Computed values

Compound, Case, Functional, Remark, Result
clean (111)-oriented copper surface, "one impact of a neutral 25 eV F atom, normal incidence, impact parameters 0.71 and 1.90 Å to two top-layer Cu atoms, slab at 0 K, depth measured from the topmost host atom, positive inward", r²SCAN molecular dynamics, "one trajectory, not a mean", kinetic energy carried by the projectile 0.5 fs into the trajectory 26.96 eV; kinetic energy carried by the projectile 4.3 fs into the trajectory 28.15 eV; kinetic energy carried by the projectile 8 fs into the trajectory 28.13 eV; kinetic energy carried by the projectile 12.1 fs into the trajectory 14.13 eV; kinetic energy carried by the projectile 12.8 fs into the trajectory 11.50 eV; kinetic energy carried by the projectile 17.7 fs into the trajectory 14.90 eV
"α-cristobalite SiO₂(101), single-silanol coverage 4.9 OH/nm²", "one impact of a neutral 25 eV Ar atom, incident along the normal, aimed at a point 0.1 Å from the highest Si atom, on a line that passes 0.87 Å from O at the top and 1.68 Å from H 0.1 Å above the top, slab at 0 K, at the moment of the greatest force on the projectile", r²SCAN molecular dynamics, "the total energy wasn't well conserved; one trajectory, not a mean", E_kin of the projectile 15.46 eV
chlorinated monoclinic HfO₂(-111) bearing 2.3 terminal Cl/nm² and 6.9 μ-Cl/nm², "one impact of a neutral 15 eV Ar atom, incident along the normal, aimed at a point 0.1 Å from the highest atom, which is Cl, on a line that passes 0.07 Å from Cl 2.1 Å above the top and 0.70 Å from Hf 0.2 Å below the top, slab at 0 K, depths below the host's highest atom, negative above it", r²SCAN molecular dynamics, "the total energy wasn't well conserved; one trajectory, not a mean", kinetic energy carried by the projectile 98.8 fs into the trajectory 0.70 eV; kinetic energy carried by the projectile 133.9 fs into the trajectory 0.71 eV; kinetic energy carried by the projectile 166.9 fs into the trajectory 0.71 eV
pristine amorphous Al₂O₃ surface, "one impact of a neutral 5 eV H atom, incidence along the surface normal, impact parameter 0.79 Å with respect to O at 0.6 Å depth and 0.88 Å with respect to Al at 1.2 Å depth, surface temperature 0 K, depth counted downward from the top host atom", r²SCAN molecular dynamics, "one trajectory, not a mean; a learned potential made the glass", kinetic energy carried by the projectile 0.3 fs into the trajectory 5.03 eV; kinetic energy carried by the projectile 2.3 fs into the trajectory 5.04 eV; kinetic energy carried by the projectile 4.3 fs into the trajectory 4.90 eV; kinetic energy carried by the projectile 6.4 fs into the trajectory 4.08 eV; kinetic energy carried by the projectile 9.1 fs into the trajectory 0.55 eV; kinetic energy carried by the projectile 10.1 fs into the trajectory 1.19 eV
dimerized Si₀.₅Ge₀.₅(100) (2×1) with one Cl adsorbed on every dimer atom, "one impact of a neutral 35 eV Ar atom, θ = 0°, impact point 0.1 Å from the uppermost Si atom, impact parameter 0.64 Å to an Cl at +1.9 Å and 0.10 Å to an Si at 0 Å relative to the top, T_s = 0 K, depth positive below the highest host atom, negative above", r²SCAN molecular dynamics, "one trajectory, not a mean", kinetic energy carried by the projectile 35 fs into the trajectory 7.73 eV; kinetic energy carried by the projectile 45.8 fs into the trajectory 4.90 eV; kinetic energy carried by the projectile 113.7 fs into the trajectory 1.05 eV; kinetic energy carried by the projectile 233.3 fs into the trajectory 0.72 eV; kinetic energy carried by the projectile 329.3 fs into the trajectory 1.19 eV; kinetic energy carried by the projectile 395.3 fs into the trajectory 1.76 eV
"Si(100)-(2×1), with one H on each dimer atom, after adding 5.1 HF per nm²", "one impact of a neutral 25 eV Ar atom, θ = 0° from the surface normal, impact parameter b = 1.55 Å (F, height 0.4 Å) and 1.44 Å (Si, depth 0.5 Å), T_slab = 0 K, depth = 0 at the topmost host atom, negative above", r²SCAN molecular dynamics, "one trajectory, not a mean", kinetic energy carried by the projectile 1.2 fs into the trajectory 25.02 eV; kinetic energy carried by the projectile 7.1 fs into the trajectory 24.89 eV; kinetic energy carried by the projectile 13 fs into the trajectory 23.88 eV; kinetic energy carried by the projectile 19 fs into the trajectory 20.82 eV; kinetic energy carried by the projectile 21.5 fs into the trajectory 19.49 eV; kinetic energy carried by the projectile 25.4 fs into the trajectory 18.10 eV
freestanding monolayer h-BN, "one impact of a neutral 35 eV Ar atom, incidence normal to the surface, impact site 0.1 Å from the uppermost B atom, passing 0.10 Å from B sitting at the top and 1.38 Å from N sitting at the top, target at 0 K, depths relative to the host's topmost atom, positive down", r²SCAN molecular dynamics, "one trajectory, not a mean", kinetic energy carried by the projectile 1 fs into the trajectory 35.03 eV; kinetic energy carried by the projectile 6 fs into the trajectory 34.89 eV; kinetic energy carried by the projectile 11 fs into the trajectory 33.53 eV; kinetic energy carried by the projectile 16.3 fs into the trajectory 26.80 eV; kinetic energy carried by the projectile 21.1 fs into the trajectory 10.71 eV; kinetic energy carried by the projectile 24.5 fs into the trajectory 3.60 eV
ML WSe₂, "one impact of a neutral 25 eV H atom, perpendicular impact aimed 0.51 Å off the topmost Se and 1.48 Å off W 1.7 Å under the top, slab held at 0 K, depths counted downward from the highest host atom, negative above it", r²SCAN molecular dynamics, "the pseudopotentials make the closest collision's repulsion too low; one trajectory, not a mean", kinetic energy carried by the projectile 0.1 fs into the trajectory 25.04 eV; kinetic energy carried by the projectile 1 fs into the trajectory 25.07 eV; kinetic energy carried by the projectile 1.9 fs into the trajectory 25.06 eV; kinetic energy carried by the projectile 2.9 fs into the trajectory 24.36 eV; kinetic energy carried by the projectile 4.1 fs into the trajectory 9.88 eV; kinetic energy carried by the projectile 5.2 fs into the trajectory 23.24 eV
rearranged amorphous Si₃N₄ with F and NH, "one impact of a neutral 5 eV O atom, normal incidence, aimed 0.1 Å from the highest Si atom, on a line passing 0.69 Å from an F 0.6 Å above the top and 0.10 Å from an Si 0.8 Å below the top, slab at 0 K, at the moment of greatest force on the projectile", r²SCAN molecular dynamics, "the total energy wasn't well conserved; one trajectory, not a mean; a learned potential made the glass", E_kin of the projectile 0.95 eV
bare TiN(100) surface, "one impact of a neutral 25 eV Xe atom, perpendicular impact aimed 1.08 Å off the topmost N and 1.12 Å off Ti 0.2 Å under the top, slab held at 0 K, depths counted downward from the highest host atom, negative above it", r²SCAN molecular dynamics, "one trajectory, not a mean", kinetic energy carried by the projectile 60.6 fs into the trajectory 6.45 eV; kinetic energy carried by the projectile 102.7 fs into the trajectory 0.05 eV; kinetic energy carried by the projectile 175.7 fs into the trajectory 4.76 eV; kinetic energy carried by the projectile 198.1 fs into the trajectory 7.20 eV; kinetic energy carried by the projectile 216.1 fs into the trajectory 8.86 eV; kinetic energy carried by the projectile 250.6 fs into the trajectory 10.02 eV
"half-monolayer O on Mo(110), (2×1) structure with O in threefold-coordinated hollow sites", "one impact of a neutral 50 eV Ar atom, incident along the normal, on a line that passes 0.97 Å from Mo 0.1 Å below the top and 1.70 Å from Mo at the top, slab at 0 K, depths below the host's highest atom, negative above it", r²SCAN molecular dynamics, "one trajectory, not a mean", kinetic energy carried by the projectile 0.8 fs into the trajectory 50.04 eV; kinetic energy carried by the projectile 5 fs into the trajectory 50.00 eV; kinetic energy carried by the projectile 9.2 fs into the trajectory 49.73 eV; kinetic energy carried by the projectile 13.4 fs into the trajectory 48.44 eV; kinetic energy carried by the projectile 17.8 fs into the trajectory 41.01 eV; kinetic energy carried by the projectile 21.8 fs into the trajectory 22.59 eV